a shorted capacitor of polar (Pca21) ZrO2 (001) between Ti-ended TiN(111) electrodes, 8 cation planes thick, rock-salt TiN strained to fit the film, abrupt single-domain model, polarization counted from cubic fluorite, with 1/2 N added for each outermost cation at its top interface / PBEsol with a finer k-mesh on r2SCAN+rVV10 geometries (remark: not checked against measurements) / energy asymmetry between the polar states, E(P_up) − E(P_down): -0.25 J m⁻²
wurtzite Al0.67Sc0.33N(0001) film sandwiched between two Pt(111) electrodes under short-circuit boundary conditions, 8 cation planes thick, ordered alloy with zigzag chains of the rarer cation, fcc Pt strained to fit the film, single domain, with 1/3 O added for each outermost cation at its top interface / spin-polarized r2SCAN+rVV10 on geometries relaxed without spin (remark: not checked against measurements; an interface reacted) / energy asymmetry between the polar states, E(P_up) − E(P_down): -0.07 J m⁻²
shorted Hf0.5Zr0.5O2-based FeCAP (Pca21 phase, (111) orientation) with Pt(111) electrodes, 6 cation planes thick, ordered alloy, fcc Pt strained to fit the film, abrupt single-domain model, polarization counted from cubic fluorite, with Nb in place of all the outermost cations and 1/2 O added for each outermost cation at its top interface / r2SCAN+rVV10 (remark: not checked against measurements; an electrode reconstructed) / energy asymmetry between the polar states, E(P_up) − E(P_down): 0.03 J m⁻² / top-electrode voltage at which both polarization states are equally stable (to first order): -0.04 V
(0001)-oriented wurtzite AlN between short-circuited titanium-terminated TiN(111) electrodes, 8 cation planes thick, rock-salt TiN strained to fit the film, abrupt single-domain model, with 1/3 N removed for each outermost cation at its top interface / LDA on r2SCAN+rVV10 geometries (remark: not checked against measurements) / energy asymmetry between the polar states, E(P_up) − E(P_down): 0.16 J m⁻²
MFM capacitor at V = 0 (film: Pca21 HfO2 (001), both electrodes: W (110)), 8 cation planes thick, bcc W strained to fit the film, abrupt single-domain model, polarization counted from cubic fluorite, with 1/2 N added for each outermost cation at its top interface / PBEsol with a finer k-mesh on r2SCAN+rVV10 geometries (remark: not checked against measurements) / energy asymmetry between the polar states, E(P_up) − E(P_down): 0.06 J m⁻²
polar Pca2_1 Hf0.5Zr0.5O2(001) slab between the Ti faces of two TiN(111) electrodes shorted together, 8 cation planes thick, ordered alloy, rock-salt TiN strained to fit the film, abrupt single-domain model, polarization counted from cubic fluorite, with Ta in place of all the outermost cations and 1/2 O added for each outermost cation at its top interface / PBEsol with a finer k-mesh on r2SCAN+rVV10 geometries (remark: not checked against measurements) / energy asymmetry between the polar states, E(P_up) − E(P_down): -0.40 J m⁻²
shorted Hf0.5Zr0.5O2-based FeCAP (Pca21 phase, (111) orientation) with Ir(111) electrodes, 6 cation planes thick, ordered alloy, fcc Ir strained to fit the film, abrupt single-domain model, polarization counted from cubic fluorite, with 1/2 O removed for each outermost cation at its top interface / PBEsol with a finer k-mesh on r2SCAN+rVV10 geometries (remark: not checked against measurements) / energy asymmetry between the polar states, E(P_up) − E(P_down): 0.02 J m⁻²